DFT results

At the ωB97X-D3(BJ) level, the transition state of the gas-phase protolysis Al(CH3CH(CH3)O)(CH3)2 + CH3OH → Al(CH3O)(CH3)2 + CH3CH(CH3)OH (reaction path with spin multiplicity 1) shows a distance between the Al and O atoms of the bond being broken of 1.87 angstrom, a Mayer bond order of the scissile aluminum–oxygen bond of 0.67, a distance between the H and O atoms of the bond being broken of 1.22 angstrom, a Mayer bond order of the scissile hydrogen–oxygen bond of 0.47, a length of the developing aluminum–oxygen bond of 1.88 angstrom and a Mayer bond order of the incipient Al···O bond of 0.65. At the ωB97X-D3(BJ) level, the transition state of the gas-phase ligand exchange Cu(acac)2 + Al(C2H5)3 → Cu(C2H5)(acac) + Al(C2H5)2(acac) (doublet path, step 2 of 2; acac: acetylacetonate) shows a separation of the aluminum and oxygen atoms between which the reaction forms a bond of 1.83 angstrom and a MBO(Al–O) for the bond formed during the reaction of 0.89. At the ωB97X-D3(BJ) level, the transition state of the gas-phase ligand exchange Ru(acac)2(CO)2 + AlCl3 → Ru(acac)Cl(CO)2 + Al(acac)Cl2 (singlet path, step 2 of 2; acac: acetylacetonate) shows a separation of the aluminum and oxygen atoms between which the reaction forms a bond of 1.83 angstrom and a MBO(Al–O) for the bond formed during the reaction of 1.08. At the ωB97X-D3(BJ) level, the product complex of the gas-phase ligand exchange Si(CH3)2(OCH3)2 + Al(CH3)3 → Si(CH3)3(OCH3) + Al(CH3O)(CH3)2 (singlet) shows a separation of the aluminum and oxygen atoms between which the reaction forms a bond of 1.74 angstrom and a MBO(Al–O) for the bond formed during the reaction of 0.96.